[DFT-PBEsol] Ta₂SnTe₆ (tantalum tin telluride) [C2/m]: N(E) within ~0.2 eV of EF = 0.464 states/eV per atom